Relaxed structures from a DFT study of interstitial O near the interface of Si2N2O on Si(001)

They can include metastable forms and reference structures, such as a clean host or a free molecule. Learned potentials proposed many of the starting structures, and made any amorphous part.

A periodic cell (H8N50O26Si161, charge -2), relaxed in r2SCAN:
245
Lattice="11.5491 0 0 0 11.5491 0 -0.0578 0.2343 28.0609" pbc="T T T"
O 7.358 7.44 0.139
N 11.538 11.499 0.239
N 3.462 3.378 0.324
Si 9.468 3.866 0.518
Si 9.624 0.274 0.681
Si 6.374 11.391 0.66
Si 1.507 0.26 0.933
Si 5.07 3.696 0.889
Si 5.887 7.613 0.88
Si 1.37 7.777 0.904
Si 10.477 7.855 0.981
Si 2.01 4.015 1.101
Si 9.63 5.845 1.948
Si 5.738 1.778 2.064
Si 9.5 2.091 2.142
Si 5.924 9.601 2.144
Si 1.969 9.77 2.087
Si 9.749 9.819 2.099
Si 5.57 5.684 2.172
Si 1.904 5.967 2.338
Si 1.668 2.077 2.397
Si 7.666 5.79 3.377
Si 3.909 9.697 3.444
Si 3.786 1.921 3.485
Si 7.604 1.969 3.501
Si 11.438 5.764 3.537
Si 7.831 9.617 3.504
Si 0.051 9.762 3.537
Si 11.318 2.036 3.671
Si 3.808 5.905 3.672
Si 7.663 3.914 4.833
Si 7.693 7.696 4.848
Si 11.506 7.773 4.847
Si 3.819 3.872 4.867
Si 3.86 7.848 4.941
Si 3.82 11.588 4.878
Si 7.691 11.575 4.853
Si 11.494 0.075 4.959
Si 11.455 3.936 4.994
Si 5.762 0.064 6.226
Si 1.899 3.894 6.243
Si 5.748 3.935 6.219
Si 1.887 7.776 6.242
Si 1.902 0.075 6.265
Si 9.527 3.929 6.293
Si 9.596 7.745 6.257
Si 5.79 7.782 6.273
Si 9.565 11.6 6.292
Si 1.907 1.998 7.628
Si 5.762 2.011 7.585
Si 9.573 1.996 7.635
Si 1.914 5.825 7.59
Si 5.745 5.834 7.619
Si 1.881 9.698 7.624
Si 5.763 9.72 7.629
Si 9.566 9.678 7.646
Si 9.578 5.836 7.654
Si 3.841 2.03 8.967
Si 7.655 2.014 8.995
Si 11.518 2.007 8.977
Si -0.006 5.803 8.966
Si 3.815 5.824 8.981
Si 7.653 5.835 9.013
Si 3.822 9.719 8.984
Si 7.654 9.726 9.029
Si 11.516 9.697 8.995
Si 3.832 0.132 10.341
Si 11.524 0.1 10.346
Si -0.006 7.731 10.303
Si 3.82 7.762 10.306
Si 7.643 7.773 10.34
Si 7.657 0.125 10.389
Si -0.013 3.905 10.385
Si 3.814 3.915 10.394
Si 7.663 3.908 10.401
Si 9.608 7.745 11.627
Si 9.61 0.12 11.716
Si 1.909 0.176 11.706
Si 5.716 7.739 11.69
Si 1.913 7.775 11.675
Si 5.723 0.14 11.756
Si 1.892 3.914 11.8
Si 5.731 3.897 11.776
Si 9.61 3.906 11.758
Si 9.622 9.673 12.942
Si 1.904 9.758 12.945
Si 5.694 9.689 12.975
Si 5.747 5.832 13.105
Si 1.922 5.891 13.103
Si 9.573 5.878 13.052
Si 5.719 2.027 13.243
Si 9.655 1.997 13.174
Si 1.89 2.014 13.25
Si 7.665 9.565 14.203
Si 3.774 9.72 14.334
Si -0.001 9.85 14.276
Si 11.494 6.02 14.382
Si 7.731 1.962 14.524
Si 3.852 5.825 14.503
Si 7.676 5.8 14.467
Si 3.79 2.009 14.703
Si -0.031 2.067 14.688
Si 7.657 11.392 15.591
Si 3.781 7.828 15.719
Si 7.601 7.774 15.736
Si -0.023 8.025 15.668
Si 0 4.226 15.848
Si 7.822 3.914 15.907
Si 3.805 11.465 15.908
Si 11.444 11.522 15.94
Si 3.807 4.031 16.086
Si 9.556 8.252 16.919
Si 5.853 10.729 16.916
Si 1.857 7.898 17.083
Si 5.654 8.211 17.068
Si 5.898 3.698 17.234
Si 9.366 11.159 17.165
Si 9.74 4.461 17.33
Si 1.797 4.682 17.332
Si 1.836 11.138 17.261
O 9.274 1.045 17.994
N 1.682 6.342 18.032
N 1.921 9.476 17.974
N 9.106 9.631 18.044
N 6.091 2.225 18.263
H 10.096 3.38 18.271
O 5.327 7.3 18.431
O 1.492 3.533 18.479
Si 9.778 6.63 18.494
N 1.942 0.694 18.597
N 6.314 4.732 18.618
Si 6.175 0.531 18.759
N 8.28 7.217 19.126
Si 1.729 2.239 19.424
Si 5.511 6.014 19.434
Si 8.858 1.491 19.494
Si 6.658 3.3 19.503
Si 8.315 8.918 19.502
N 4.868 11.248 19.618
Si 3.327 0.379 19.721
Si 1.123 6.6 19.702
N 11.027 7.098 19.665
Si 1.674 9.487 19.685
N 7.516 0.512 19.9
N 3.384 2.092 19.944
N 8.259 3.061 19.941
H 7.92 6.74 19.949
O 6.818 9.425 19.925
N 4.114 5.174 19.992
O 0.093 9.695 20
N 2.131 7.948 20.343
O 10.146 1.202 20.421
N 2.515 10.668 20.602
Si 4.128 3.445 20.659
Si 10.85 8.475 20.735
O 5.721 3.161 20.835
N 1.351 5.344 20.778
O 6.28 6.515 20.834
Si 5.54 10.059 20.78
N 0.816 2.515 20.927
N 9.246 8.923 20.953
Si 3.008 5.504 21.248
N 4.755 8.627 21.448
Si 10.845 2.089 21.598
Si 7.545 0.406 21.652
Si 8.444 3.339 21.667
O 10.062 3.54 21.739
Si 1.348 3.924 21.784
Si 3.105 8.167 21.823
N 3.067 3.905 21.866
H 7.742 4.561 22.037
N 6.056 11.185 21.998
Si 5.945 7.49 22.133
O 0.004 8.253 22.181
Si 2.416 10.818 22.282
N 8.004 1.881 22.48
N 3.077 6.613 22.52
Si 8.71 9.433 22.519
N 8.745 11.117 22.458
O 3.618 0.24 22.644
N 7.213 8.512 22.756
O 1.069 11.43 22.87
N 2.622 9.304 22.996
Si 5.123 0.352 23.214
N 10.768 1.493 23.204
N 5.157 2.059 23.381
N 0.838 4.316 23.412
H 6.042 2.542 23.479
N 5.407 6.405 23.475
Si 9.065 1.008 23.678
Si 11.111 8.109 23.745
H 6.884 8.75 23.693
Si 0.765 1.109 23.9
O 7.955 6.033 23.914
N 10.541 6.545 23.929
N 9.753 9.141 23.913
N 2.172 2.135 23.957
Si 3.795 5.988 23.999
Si 3.857 2.608 24.307
N 3.494 4.327 24.438
Si 11.35 5.155 24.403
Si 6.525 5.897 24.627
Si 1.882 3.701 24.664
Si 2.205 9.393 24.653
Si 9.247 5.929 24.844
N 0.91 8.232 24.835
N 5.317 11.334 24.802
O 8.88 2.228 25.011
N 9.971 4.409 25.008
H 1.789 10.731 24.973
N 8.504 11.46 24.99
H 5.182 10.365 25.051
O 6.46 4.368 25.161
Si 9.208 9.963 25.317
O 0.407 0.723 25.444
N 3.241 6.81 25.411
O 3.461 9.321 25.748
O 6.431 6.981 25.848
N 0.727 5.539 25.852
Si 1.541 6.998 25.874
N 4.071 2.055 25.957
Si 5.292 0.881 26.127
O 8.061 9.087 26.095
Si 9.641 3.181 26.207
N 6.692 1.845 26.279
N 1.617 3.222 26.315
O 8.937 6.629 26.285
O 10.475 10.277 26.304
Si 8.183 0.94 26.364
Si 6.791 3.529 26.55
Si 7.701 7.622 26.638
Si 11.041 0.235 26.668
Si 3.569 7.966 26.655
N 9.754 1.354 27.026
Si 2.917 2.44 27.137
N 8.329 3.774 27.219
Si 0.712 4.369 27.201
N 2.009 7.689 27.393
N 10.726 3.813 27.51
O 5.225 11.516 27.484
O 5.781 4.251 27.567
H 10.072 8.144 27.611
O 4.734 8.047 27.733
O 2.494 1.013 27.826
N 7.902 11.708 28.027

A periodic cell (H8N50O26Si161, charge -2), relaxed in r2SCAN:
245
Lattice="11.5491 0 0 0 11.5491 0 -0.0578 0.2343 28.0609" pbc="T T T"
O 7.32 7.528 0.109
N 11.374 0.153 0.181
N 3.631 3.33 0.524
Si 9.562 3.839 0.607
Si 6.563 11.479 0.668
Si 1.429 0.339 0.892
Si 5.862 7.635 0.874
Si 1.378 7.756 0.905
Si 9.733 0.075 0.984
Si 5.239 3.713 0.981
Si 10.493 7.774 1.003
Si 2.151 4.041 1.181
Si 9.673 5.798 2.039
Si 1.922 9.803 2.04
Si 5.879 1.792 2.139
Si 5.958 9.648 2.101
Si 9.581 2.051 2.23
Si 5.655 5.723 2.222
Si 9.775 9.65 2.25
Si 1.711 2.091 2.42
Si 1.972 5.993 2.392
Si 7.716 5.804 3.445
Si 3.912 9.75 3.393
Si 3.847 1.9 3.484
Si 7.696 1.96 3.597
Si 11.505 5.763 3.589
Si 7.801 9.603 3.562
Si 0.113 9.736 3.613
Si 11.394 2.027 3.74
Si 3.875 5.927 3.708
Si 3.858 0.041 4.895
Si 3.865 3.868 4.867
Si 7.709 3.921 4.891
Si 7.722 7.692 4.912
Si 0.012 7.752 4.912
Si 3.905 7.892 4.931
Si 7.735 11.56 4.918
Si -0.008 0.064 5.012
Si 11.506 3.936 5.044
Si 5.777 3.927 6.244
Si 1.952 0.063 6.299
Si 1.956 3.887 6.268
Si 9.573 3.929 6.336
Si 9.637 7.748 6.301
Si 1.951 7.777 6.272
Si 5.808 7.796 6.306
Si 5.789 11.6 6.259
Si 9.612 11.582 6.341
Si 5.787 2.003 7.608
Si 1.963 5.819 7.611
Si 5.762 5.832 7.636
Si 1.944 1.992 7.652
Si 9.605 1.989 7.665
Si 9.611 5.835 7.689
Si 1.924 9.69 7.658
Si 5.795 9.718 7.67
Si 9.607 9.669 7.695
Si 0.003 1.997 8.998
Si 3.87 2.019 8.992
Si 7.68 2.005 9.014
Si 0.034 5.797 8.983
Si 3.846 5.813 9.013
Si 7.673 5.83 9.029
Si 0.009 9.686 9.028
Si 3.855 9.709 9.021
Si 7.685 9.719 9.061
Si 0.025 7.717 10.326
Si 3.845 7.75 10.334
Si 0.003 0.092 10.367
Si 3.856 0.124 10.366
Si 7.68 0.12 10.41
Si 0.013 3.896 10.4
Si 3.836 3.901 10.418
Si 7.68 3.9 10.414
Si 7.663 7.761 10.361
Si 9.63 7.728 11.638
Si 9.632 0.108 11.728
Si 1.932 0.165 11.726
Si 5.738 7.725 11.711
Si 1.936 7.758 11.698
Si 5.745 0.13 11.773
Si 1.911 3.899 11.818
Si 5.751 3.882 11.795
Si 9.628 3.893 11.765
Si 9.634 9.658 12.946
Si 1.917 9.744 12.957
Si 5.708 9.679 12.986
Si 5.76 5.817 13.12
Si 1.935 5.873 13.12
Si 9.586 5.86 13.06
Si 9.669 1.983 13.18
Si 1.904 1.998 13.267
Si 5.733 2.011 13.259
Si 7.677 9.546 14.207
Si 3.785 9.707 14.339
Si 0.005 9.835 14.279
Si 11.501 5.997 14.389
Si 7.745 1.939 14.531
Si 3.864 5.808 14.516
Si 7.689 5.777 14.474
Si -0.024 2.046 14.693
Si 3.802 1.992 14.716
Si 7.66 11.368 15.599
Si 3.783 7.816 15.721
Si 7.603 7.754 15.734
Si -0.023 8.007 15.662
Si 0.006 4.197 15.849
Si 7.827 3.888 15.908
Si 3.798 11.446 15.915
Si 11.434 11.502 15.943
Si 3.818 4.013 16.093
Si 9.557 8.227 16.913
Si 5.846 10.696 16.903
Si 1.851 7.885 17.073
Si 5.655 8.178 17.068
Si 5.906 3.673 17.238
Si 9.36 11.123 17.18
Si 9.741 4.421 17.323
Si 1.804 4.654 17.325
Si 1.818 11.119 17.262
O 9.273 1.01 18.007
N 1.683 6.323 17.995
N 1.883 9.46 17.971
N 9.097 9.59 18.054
N 6.088 2.195 18.258
H 10.079 3.346 18.278
O 5.329 7.256 18.421
O 1.496 3.491 18.452
Si 9.765 6.584 18.466
N 1.91 0.665 18.599
N 6.334 4.695 18.623
Si 6.142 0.496 18.738
N 8.247 7.153 19.076
Si 1.716 2.216 19.428
Si 5.511 5.971 19.431
Si 8.844 1.452 19.504
Si 6.651 3.261 19.511
Si 8.285 8.845 19.49
N 11.012 7.044 19.631
N 4.835 11.199 19.589
Si 3.296 0.339 19.715
Si 1.115 6.567 19.66
Si 1.622 9.468 19.685
N 7.484 0.476 19.876
N 3.373 2.046 19.937
H 7.902 6.672 19.904
O 6.798 9.397 19.902
N 8.245 3.013 19.979
N 4.121 5.122 19.968
O 0.04 9.648 20.021
N 2.084 7.926 20.311
O 10.125 1.152 20.439
N 2.478 10.641 20.605
Si 4.116 3.398 20.66
N 1.362 5.291 20.683
Si 10.83 8.386 20.735
O 5.711 3.107 20.836
O 6.268 6.474 20.837
Si 5.495 10.001 20.754
N 0.796 2.501 20.919
N 9.204 8.758 20.952
Si 2.996 5.457 21.209
N 4.701 8.576 21.403
Si 7.461 0.327 21.601
Si 10.851 2.047 21.599
Si 8.422 3.249 21.714
O 10.032 3.465 21.794
Si 1.322 3.938 21.789
N 3.049 3.867 21.844
Si 3.052 8.117 21.79
N 5.977 11.158 21.977
Si 5.862 7.435 22.126
H 7.691 4.432 22.153
O -0.041 8.175 22.189
Si 2.38 10.776 22.291
N 8.674 10.952 22.331
N 8.008 1.75 22.49
N 3.035 6.571 22.473
Si 8.652 9.271 22.495
O 3.57 0.196 22.69
N 7.085 8.542 22.701
O 1.038 11.408 22.862
N 2.585 9.246 22.97
Si 5.078 0.369 23.21
N 10.714 1.363 23.193
N 0.836 4.41 23.326
Si 9.113 0.687 23.407
N 5.078 2.073 23.388
H 5.95 2.577 23.479
N 5.314 6.377 23.474
H 6.642 9.009 23.494
Si 11.076 8.004 23.758
Si 0.756 1.067 23.937
O 7.858 6.249 23.869
N 9.698 9.079 23.918
N 2.127 2.093 24.029
Si 3.689 5.919 23.986
N 10.522 6.442 23.963
Si 3.775 2.647 24.345
N 3.372 4.304 24.43
Si 11.173 4.869 24.432
Si 6.466 5.995 24.633
Si 2.203 9.33 24.636
Si 1.643 3.597 24.768
Si 9.138 6.018 24.805
N 0.859 8.225 24.843
N 5.385 11.372 24.791
H 1.872 10.691 24.916
N 8.509 11.543 24.9
N 9.554 4.407 24.958
H 5.22 10.421 25.095
O -0.052 3.231 25.161
O 6.55 4.496 25.243
Si 9.162 10.001 25.279
N 3.148 6.77 25.397
O 0.559 0.555 25.468
O 3.472 9.262 25.734
O 6.331 7.113 25.827
N 0.591 5.528 25.903
Si 1.444 6.954 25.864
Si 5.452 0.989 26.049
N 4.183 2.097 25.996
N 6.903 1.948 26.117
O 7.968 9.22 26.082
O 8.863 6.763 26.242
Si 10.008 3.358 26.261
O 10.347 10.408 26.33
Si 8.277 0.966 26.378
N 9.818 1.646 26.362
N 1.919 3.368 26.506
Si 10.97 0.382 26.558
Si 6.985 3.622 26.579
Si 7.622 7.733 26.596
Si 3.517 7.903 26.643
Si 3.095 2.471 27.249
N 8.492 3.796 27.305
Si 0.873 4.438 27.28
N 1.953 7.67 27.384
O 5.489 11.659 27.444
O 5.915 4.2 27.632
N 10.883 3.901 27.68
H 10.035 8.156 27.654
O 4.642 7.975 27.784
O 2.512 1.028 27.857
N 8.155 0.261 28.027

A periodic cell (H8N50O26Si161), relaxed in r2SCAN:
245
Lattice="11.5491 0 0 0 11.5491 0 -0.0578 0.2343 28.0609" pbc="T T T"
O 7.389 7.445 0.114
N 11.378 0.2 0.191
N 3.571 3.416 0.415
Si 9.563 3.873 0.709
Si 6.602 11.478 0.685
Si 1.44 0.367 0.91
Si 5.927 7.633 0.869
Si 1.398 7.799 0.928
Si 9.761 0.085 1.008
Si 5.181 3.736 0.965
Si 10.515 7.806 1
Si 2.12 4.065 1.18
Si 5.856 1.811 2.112
Si 9.671 5.852 2.067
Si 6.006 9.644 2.106
Si 1.943 9.834 2.054
Si 5.631 5.734 2.218
Si 9.57 2.052 2.266
Si 9.794 9.665 2.27
Si 1.708 2.113 2.433
Si 1.956 6.017 2.393
Si 3.939 9.76 3.389
Si 3.845 1.918 3.491
Si 7.696 5.815 3.451
Si 7.662 1.982 3.599
Si 11.503 5.785 3.609
Si 7.822 9.613 3.584
Si 0.131 9.756 3.628
Si 3.862 5.937 3.711
Si 11.395 2.05 3.76
Si 3.858 0.048 4.893
Si 3.861 3.882 4.875
Si 7.699 3.936 4.898
Si 7.718 7.7 4.923
Si 0.012 7.773 4.928
Si 3.898 7.904 4.931
Si 7.726 11.578 4.92
Si -0.011 0.08 5.023
Si 11.5 3.956 5.06
Si 1.952 0.071 6.302
Si 5.783 0.061 6.264
Si 1.952 3.894 6.275
Si 5.769 3.938 6.253
Si 9.562 3.938 6.344
Si 1.95 7.787 6.28
Si 5.8 7.801 6.309
Si 9.632 7.754 6.309
Si 9.602 11.597 6.344
Si 5.779 2.01 7.614
Si 1.956 5.825 7.614
Si 5.753 5.84 7.642
Si 1.939 1.997 7.655
Si 9.595 1.997 7.672
Si 9.602 5.841 7.695
Si 1.916 9.699 7.662
Si 5.782 9.724 7.671
Si 9.593 9.679 7.694
Si -0.006 1.999 8.998
Si 3.861 2.022 8.996
Si 7.67 2.007 9.02
Si 0.025 5.797 8.982
Si 3.836 5.813 9.014
Si 7.663 5.833 9.033
Si -0.004 9.69 9.025
Si 3.845 9.712 9.023
Si 7.673 9.722 9.063
Si 0.01 7.717 10.32
Si 3.828 7.748 10.33
Si -0.011 0.093 10.366
Si 3.843 0.124 10.367
Si 7.666 0.119 10.414
Si 0.001 3.897 10.399
Si 3.823 3.903 10.418
Si 7.668 3.902 10.418
Si 7.649 7.762 10.363
Si 9.619 7.722 11.635
Si 9.62 0.103 11.73
Si 1.917 0.162 11.722
Si 5.718 7.716 11.706
Si 1.918 7.754 11.691
Si 5.729 0.124 11.775
Si 1.897 3.896 11.815
Si 5.736 3.879 11.794
Si 9.618 3.891 11.765
Si 9.623 9.648 12.944
Si 1.896 9.737 12.948
Si 5.681 9.666 12.978
Si 5.742 5.811 13.12
Si 1.916 5.869 13.114
Si 9.573 5.856 13.061
Si 9.654 1.979 13.179
Si 1.884 1.995 13.26
Si 5.715 2.008 13.254
Si 7.655 9.518 14.184
Si 3.758 9.691 14.333
Si -0.007 9.822 14.28
Si 11.488 5.99 14.392
Si 7.726 1.932 14.523
Si 3.839 5.8 14.509
Si 7.673 5.766 14.47
Si 3.779 1.984 14.705
Si 11.511 2.038 14.692
Si 7.631 11.346 15.556
Si 7.588 7.739 15.73
Si 3.757 7.801 15.72
Si -0.028 7.996 15.672
Si 7.805 3.878 15.905
Si -0.012 4.188 15.851
Si 3.769 11.438 15.899
Si 11.418 11.492 15.938
Si 3.783 4.003 16.082
Si 9.544 8.219 16.905
Si 5.819 10.68 16.863
Si 1.841 7.869 17.096
Si 5.633 8.167 17.055
Si 9.325 11.11 17.131
Si 5.866 3.674 17.213
Si 9.721 4.412 17.321
Si 1.779 4.647 17.334
Si 1.801 11.107 17.257
O 9.181 1.029 17.908
N 1.677 6.303 18.042
N 1.887 9.452 17.991
N 9.076 9.591 18.043
N 6.038 2.195 18.244
H 10.067 3.346 18.287
O 5.294 7.265 18.428
O 1.461 3.519 18.504
Si 9.754 6.575 18.459
N 1.899 0.67 18.595
N 6.272 4.691 18.617
Si 6.096 0.489 18.679
N 8.238 7.149 19.075
Si 8.788 1.455 19.41
Si 1.701 2.211 19.42
Si 5.47 5.974 19.422
Si 6.603 3.257 19.492
Si 8.274 8.844 19.466
N 11.003 7.026 19.646
N 4.804 11.192 19.566
Si 3.276 0.348 19.708
Si 1.101 6.545 19.698
Si 1.62 9.463 19.694
N 7.445 0.465 19.814
N 8.207 3.003 19.947
H 7.886 6.666 19.897
O 6.791 9.382 19.93
N 3.347 2.056 19.954
N 4.079 5.137 20.011
O 0.037 9.649 20.02
O 10.103 1.136 20.295
N 2.079 7.919 20.347
N 2.449 10.663 20.623
Si 4.091 3.41 20.665
Si 10.824 8.385 20.716
Si 5.464 10.001 20.723
O 5.683 3.11 20.837
N 1.32 5.309 20.815
O 6.252 6.466 20.822
N 9.205 8.767 20.93
N 0.785 2.465 20.952
Si 2.982 5.465 21.276
N 4.705 8.579 21.412
Si 7.401 0.313 21.517
Si 10.803 1.962 21.498
Si 8.397 3.213 21.671
O 10.017 3.382 21.807
Si 1.325 3.886 21.819
Si 3.058 8.143 21.803
N 3.046 3.863 21.894
N 5.949 11.131 21.958
H 7.704 4.41 22.128
Si 5.896 7.449 22.095
O -0.033 8.185 22.177
Si 2.401 10.829 22.3
N 8.588 10.935 22.289
N 7.889 1.734 22.445
N 3.066 6.6 22.529
Si 8.651 9.262 22.464
O 3.608 0.245 22.665
N 7.152 8.449 22.745
N 10.518 1.109 22.984
N 2.582 9.293 22.978
O 1.151 11.546 23.003
Si 5.109 0.356 23.215
H 6.192 2.469 23.336
Si 8.915 0.632 23.392
N 5.274 2.058 23.433
N 0.949 4.338 23.5
N 5.412 6.42 23.476
H 6.789 8.752 23.65
Si 11.098 8.062 23.74
O 11.357 2.01 23.771
O 7.98 6.027 23.867
N 10.565 6.476 23.948
N 9.719 9.111 23.886
Si 3.815 6.042 24.005
Si 1.177 1.142 24.147
N 2.484 2.177 24.098
Si 4.099 2.721 24.424
N 3.647 4.395 24.475
Si 11.384 5.103 24.473
Si 6.558 5.962 24.616
Si 2.213 9.347 24.642
Si 2.055 3.737 24.691
Si 9.245 5.899 24.825
N 0.883 8.222 24.84
N 5.338 11.379 24.819
N 8.449 11.51 24.925
N 9.935 4.324 25.019
H 1.796 10.66 24.986
H 5.115 10.441 25.128
O 6.58 4.462 25.249
Si 9.233 10.014 25.269
N 3.207 6.827 25.418
O 0.83 0.684 25.67
O 3.494 9.313 25.726
O 6.478 7.112 25.776
Si 1.513 7.021 25.905
N 0.653 5.589 25.954
Si 5.489 0.973 26.094
N 4.296 2.183 26.091
N 6.943 1.94 26.152
O 8.166 9.154 26.155
O 10.483 10.504 26.198
N 9.871 1.679 26.271
O 8.945 6.63 26.252
Si 8.319 0.951 26.384
N 1.762 3.333 26.358
Si 9.839 3.378 26.431
Si 11.073 0.454 26.56
Si 6.936 3.608 26.616
Si 7.75 7.671 26.62
Si 3.574 7.974 26.662
Si 3.044 2.511 27.205
Si 0.848 4.445 27.289
N 8.45 3.833 27.355
N 2.014 7.726 27.407
O 5.533 11.614 27.454
O 5.895 4.253 27.636
H 10.064 8.19 27.646
N 10.864 3.894 27.701
O 4.75 8.03 27.735
O 2.497 1.092 27.848
N 8.209 0.277 28.023

A periodic cell (H8N50O26Si161), relaxed in r2SCAN:
245
Lattice="11.5491 0 0 0 11.5491 0 -0.0578 0.2343 28.0609" pbc="T T T"
N 8.171 11.545 0.031
O 7.355 7.372 0.146
N 11.345 0.182 0.158
N 3.506 3.366 0.388
Si 9.509 3.901 0.714
Si 6.506 11.439 0.713
Si 1.392 0.335 0.884
Si 5.11 3.706 0.949
Si 5.89 7.586 0.889
Si 1.374 7.776 0.925
Si 9.72 0.083 1.001
Si 10.491 7.803 1.003
Si 2.067 4.036 1.157
Si 1.913 9.815 2.048
Si 5.803 1.793 2.11
Si 9.635 5.861 2.08
Si 5.955 9.604 2.122
Si 9.536 2.056 2.248
Si 5.582 5.693 2.229
Si 9.772 9.665 2.268
Si 1.669 2.086 2.412
Si 1.923 5.989 2.383
Si 3.899 9.741 3.397
Si 3.802 1.912 3.49
Si 7.657 5.805 3.455
Si 7.627 1.976 3.582
Si 11.475 5.777 3.61
Si 7.794 9.607 3.577
Si 0.107 9.746 3.627
Si 11.362 2.042 3.747
Si 3.819 5.92 3.717
Si 3.832 0.041 4.889
Si 3.829 3.87 4.882
Si 7.676 3.924 4.895
Si 7.691 7.696 4.92
Si -0.009 7.765 4.928
Si 3.866 7.889 4.935
Si 7.701 11.575 4.911
Si 11.516 0.076 5.017
Si 11.48 3.945 5.055
Si 5.747 3.933 6.249
Si 1.93 0.07 6.3
Si 5.761 0.06 6.257
Si 1.928 3.891 6.282
Si 9.543 3.932 6.338
Si 9.61 7.75 6.305
Si 1.926 7.782 6.287
Si 5.776 7.799 6.306
Si 9.58 11.594 6.335
Si 5.765 2.008 7.611
Si 1.942 5.824 7.621
Si 5.74 5.838 7.639
Si 1.925 1.993 7.658
Si 9.583 1.994 7.667
Si 9.589 5.837 7.69
Si 1.901 9.7 7.662
Si 5.766 9.725 7.665
Si 9.579 9.678 7.687
Si -0.018 2 8.998
Si 3.852 2.025 8.996
Si 7.66 2.009 9.014
Si 0.012 5.8 8.984
Si 3.829 5.819 9.018
Si 7.653 5.836 9.028
Si -0.018 9.694 9.022
Si 3.834 9.718 9.022
Si 7.661 9.727 9.055
Si 0.006 7.724 10.318
Si 3.831 7.758 10.333
Si -0.016 0.096 10.364
Si 3.841 0.13 10.368
Si 7.663 0.124 10.409
Si -0.003 3.9 10.397
Si 3.822 3.907 10.419
Si 7.665 3.905 10.412
Si 7.647 7.77 10.354
Si 9.614 7.736 11.63
Si 9.617 0.113 11.726
Si 1.915 0.17 11.721
Si 5.728 7.736 11.707
Si 1.919 7.763 11.688
Si 5.732 0.135 11.775
Si 1.896 3.904 11.813
Si 5.739 3.888 11.792
Si 9.615 3.898 11.761
Si 1.907 9.746 12.947
Si 9.627 9.662 12.941
Si 9.576 5.868 13.05
Si 5.704 9.685 12.99
Si 5.754 5.826 13.11
Si 1.921 5.879 13.109
Si 9.661 1.989 13.176
Si 1.891 2.004 13.259
Si 5.726 2.018 13.256
Si 7.678 9.553 14.209
Si 3.773 9.708 14.33
Si 0.001 9.836 14.271
Si 11.49 6.007 14.38
Si 7.741 1.946 14.526
Si 3.855 5.819 14.495
Si 7.683 5.783 14.465
Si 3.79 1.999 14.702
Si -0.03 2.055 14.69
Si 7.67 11.38 15.6
Si 3.775 7.817 15.713
Si 7.608 7.753 15.73
Si -0.023 8.011 15.661
Si 0 4.212 15.842
Si 7.832 3.896 15.899
Si 3.793 11.453 15.899
Si 11.438 11.505 15.931
Si 3.812 4.027 16.067
Si 9.561 8.225 16.914
Si 5.84 10.686 16.868
Si 5.655 8.176 17.047
Si 1.852 7.894 17.075
Si 5.898 3.675 17.204
Si 1.823 11.125 17.248
Si 9.377 11.124 17.174
Si 9.743 4.431 17.328
Si 1.808 4.692 17.296
O 9.337 1.002 18.034
N 1.687 6.339 18.026
N 1.895 9.468 17.978
N 9.101 9.595 18.055
N 6.078 2.188 18.234
H 10.077 3.358 18.291
O 1.518 3.544 18.444
O 5.331 7.268 18.419
Si 9.773 6.593 18.477
N 1.92 0.686 18.589
N 6.313 4.689 18.609
Si 6.135 0.486 18.689
N 8.264 7.165 19.105
Si 1.742 2.25 19.372
Si 5.513 5.977 19.409
Si 8.849 1.44 19.503
Si 6.632 3.252 19.48
Si 8.293 8.862 19.481
N 4.831 11.209 19.572
Si 3.298 0.361 19.705
Si 1.118 6.584 19.685
N 11.017 7.06 19.664
Si 1.637 9.473 19.68
N 7.489 0.444 19.836
N 3.371 2.073 19.939
H 7.918 6.685 19.931
O 6.8 9.382 19.929
N 8.217 2.986 19.972
N 4.114 5.146 19.981
O 0.059 9.671 20.027
N 2.094 7.939 20.348
O 10.094 1.167 20.518
Si 4.117 3.425 20.648
N 2.489 10.65 20.601
Si 10.836 8.422 20.738
Si 5.472 9.995 20.718
O 5.703 3.11 20.82
N 1.361 5.349 20.784
O 6.276 6.459 20.824
N 0.809 2.587 20.855
N 9.217 8.828 20.952
Si 3.022 5.492 21.239
N 4.719 8.565 21.395
Si 7.411 0.302 21.538
Si 10.879 2.165 21.532
Si 8.339 3.222 21.698
O 9.94 3.482 21.822
Si 1.365 3.945 21.786
Si 3.077 8.138 21.811
N 3.077 3.895 21.874
N 5.953 11.116 21.966
H 7.599 4.396 22.137
Si 5.901 7.437 22.097
O -0.043 8.231 22.21
Si 2.429 10.773 22.277
N 8.594 10.964 22.387
N 7.846 1.736 22.473
N 3.07 6.594 22.518
Si 8.648 9.275 22.501
O 3.584 0.256 22.624
N 7.153 8.44 22.754
N 2.653 9.272 23.011
O 1.116 11.362 22.963
N 11.204 1.738 23.139
Si 5.081 0.349 23.2
H 6.121 2.495 23.347
N 5.216 2.053 23.403
Si 8.716 0.648 23.546
N 0.899 4.338 23.457
N 5.395 6.397 23.473
H 6.799 8.706 23.674
Si 11.073 8.084 23.772
Si 1.047 1.11 23.941
O 7.957 6.009 23.874
N 9.679 9.115 23.938
O 10.095 1.389 23.954
N 2.374 2.152 23.999
Si 3.79 6.013 24
N 10.536 6.49 23.954
Si 4.003 2.679 24.371
N 3.572 4.361 24.458
Si 11.353 5.107 24.452
Si 6.533 5.936 24.617
Si 1.974 3.701 24.659
Si 2.21 9.372 24.665
Si 9.223 5.89 24.832
N 5.276 11.379 24.807
N 0.873 8.245 24.852
N 9.916 4.31 25.017
H 1.809 10.7 25.032
N 8.259 11.464 25.045
H 5.125 10.424 25.104
O 6.535 4.433 25.235
Si 9.146 10.005 25.323
N 3.193 6.811 25.41
O 0.602 0.806 25.478
O 6.452 7.072 25.791
O 3.477 9.302 25.759
N 0.636 5.584 25.925
Si 1.498 7.015 25.894
N 4.19 2.14 26.037
Si 5.406 0.957 26.101
N 6.848 1.941 26.216
O 8.125 9.107 26.217
O 10.41 10.527 26.205
N 1.68 3.303 26.327
O 8.925 6.602 26.265
Si 10.982 0.491 26.526
Si 8.204 0.932 26.483
N 9.733 1.689 26.452
Si 9.758 3.391 26.452
Si 6.868 3.617 26.63
Si 7.717 7.618 26.654
Si 3.557 7.947 26.667
Si 2.962 2.478 27.168
Si 0.796 4.438 27.264
N 8.375 3.89 27.365
N 1.995 7.695 27.408
O 5.452 11.594 27.461
O 5.802 4.273 27.618
H 10.036 8.177 27.649
N 10.801 3.937 27.695
O 4.729 7.994 27.743
O 2.416 1.05 27.789
